DFT results

With PBE, we obtain for BiAlO<sub>3</sub> in P6<sub>3</sub>/mmc (keeping the LuAlO<sub>3</sub> lattice) a harmonic mean of the directional hole effective masses of 1.221 mₑ. Calculations on ScAl<sub>3</sub>O<sub>6</sub> in R3 with PBE (remark: doubtful) yield a harmonic mean of the directional hole effective masses of 1.080 mₑ.